{"compound": "triclinic Cs2U3O8(TeO3)2", "space_group": "P-1", "method": "r2SCAN shifted to the HSE06 gap", "refractive index at long wavelengths": 1.83, "electronic permittivity": 3.36, "refractive index at 589 nm": 1.87, "birefringence at long wavelengths": 0.089, "birefringence at 589 nm": 0.096, "Abbe number": 28}
{"compound": "hexagonal Ti4AuSnC2", "space_group": "P-6m2", "method": "DFT-r2SCAN", "states at the Fermi level [per eV per atom]": 0.66}
{"compound": "monoclinic Tl(H2)(SeH)", "space_group": "P2_1/c", "method": "r2SCAN+rVV10 shifted to the HSE06 gap", "onset of direct absorption at 1 per μm [eV]": 2.97, "calculated onset above band gap [eV]": 0.14, "onset of direct absorption at 10 per μm [eV]": 3.27, "direct absorption at 589 nm [per μm]": 0.00, "efficiency of an ideal solar cell 0.5 μm thick by direct absorption [%]": 4.4}
{"compound": "Sr2RhPd4Sb3", "space_group": "P-4m2", "method": "DFT-r2SCAN", "electrons per atom (filled shells, Rh 4d)": 8.6, "band centre from the Fermi level (filled shells, Rh 4d) [eV]": -1.53, "electrons per atom (filled shells, Pd 4d)": 9.4, "band centre from the Fermi level (filled shells, Pd 4d) [eV]": -3.26, "electrons per atom (filled shells, Sb 5s)": 1.6, "band centre from the Fermi level (filled shells, Sb 5s) [eV]": -9.91}
{"compound": "rhombohedral IrPd3Al4", "space_group": "R3", "method": "DFT-r2SCAN", "wavelength (dip in reflectance) [nm]": 420, "reflectance (dip in reflectance) [%]": 40}
{"compound": "SrIn2Sn2", "space_group": "P-3m1", "method": "DFT-r2SCAN", "electrons per atom (filled shells, In 5s)": 1.1, "band centre from the Fermi level (filled shells, In 5s) [eV]": -5.91, "electrons per atom (filled shells, In 5p)": 1.9, "band centre from the Fermi level (filled shells, In 5p) [eV]": -3.61, "electrons per atom (filled shells, Sn 5s)": 1.4, "band centre from the Fermi level (filled shells, Sn 5s) [eV]": -7.37}
{"compound": "tetragonal HfNb2Te2", "space_group": "I4/mmm", "method": "r2SCAN+rVV10", "unscreened plasma energy of free electrons [eV]": 3.55, "least unscreened plasma energy over polarisations [eV]": 1.64, "lowest plasmon [eV]": 19.15, "sunlight absorbed by an opaque piece [%]": 52, "daylight through a 10 nm film [%]": 26, "width of hyperbolic range [eV]": 0.00}
{"compound": "orthorhombic ThOs2B2", "space_group": "Fddd", "method": "DFT-r2SCAN", "wavelength (dip in reflectance) [nm]": 510, "reflectance (dip in reflectance) [%]": 44}
{"compound": "trigonal Y3AgIn2", "space_group": "P-3m1", "method": "DFT-r2SCAN", "mean Bader basin volume (Y) [Å³]": 18.0, "mean Bader basin volume (Ag) [Å³]": 30.2, "mean Bader basin volume (In) [Å³]": 35.3}
{"compound": "monoclinic Na2Ga2Te3", "space_group": "C2/m", "method": "r2SCAN+rVV10", "band centre from the valence band top (filled shells, Te 5p) [eV]": -2.14}
{"compound": "cubic TiTcIrSn", "space_group": "F-43m", "method": "DFT-r2SCAN", "calculated least direct gap with spin-orbit coupling [eV]": 0.47}
{"compound": "monoclinic Ir2Ga5", "space_group": "C2/c", "method": "DFT-r2SCAN", "mean interband ε2 from 800 to 2500 nm": 18}
{"compound": "Fe5Co4", "space_group": "I4/mmm", "method": "DFT-r2SCAN", "plasma frequency [eV]": 6.70, "rms Fermi velocity [×10⁵ m/s]": 6.73, "resistivity times mean free path [×10⁻¹⁶ Ω m²]": 9.34, "lowest plasma frequency [eV]": 6.67, "highest plasma frequency [eV]": 6.75, "resistivity times mean free path along best axis [×10⁻¹⁶ Ω m²]": 8.42}
{"compound": "cubic La12Ni6Zn", "space_group": "Im-3", "method": "DFT-r2SCAN", "colour CIELAB (L*)": 81, "colour CIELAB (a*)": 0.00, "colour CIELAB (b*)": 5, "colour CIELAB (C*)": 5}
{"compound": "MgAg8Ga2", "space_group": "C2/m", "method": "DFT-r2SCAN", "absorption of a small sphere in water (400 to 700 nm) [μm²/μm³]": 17, "absorption of a small sphere in water (700 to 1350 nm) [μm²/μm³]": 2.5}
{"compound": "monoclinic Ti2Pd3Cu2", "space_group": "C2/m", "method": "DFT-r2SCAN", "resistivity times mean free path along worst axis [×10⁻¹⁶ Ω m²]": 25.2}